We ran MACE-MPA-0 (machine-learned potential) on Ta3Pd (Pm-3n) and found that its B_0 is 213 GPa.

When LaY₅Sb₄As₂ (P1) is calculated with PET-OMAD-S (machine-learned potential), the B_0 is 64 GPa.

When scheelite-type BaWO4 (I41/a) is calculated with DFT (r2SCAN), the B_0 is 63 GPa. In the lab, BaWO4 (I41/a) shows a bulk modulus of 57 GPa.

We ran PET-MAD-S 1.6 (machine-learned potential) on Pd₃Ag₂Hg₂ (C2/c) and found that its B_0 is 117 GPa.

We ran DFT (r2SCAN) on ordered FrZn₀.₅Cd₀.₅Sb₀.₅As₀.₅ (Cm) and found that its B_0 is 26 GPa.

We ran PET-OMAD-S (machine-learned potential) on ordered In₀.₁₂₅Ga₀.₈₇₅P₀.₆₂₅As₀.₃₇₅ (Cm) and found that its B_0 is 71 GPa.

We ran hybrid DFT (HSE06) on YPd₃Ga₄ (P4/mmm) and found that its B_0 is 108 GPa.

We ran PET-MAD-S 1.6+D3(BJ) (machine-learned potential) on AlGaGe2S6 (P312) and found that its B_0 is 41 GPa.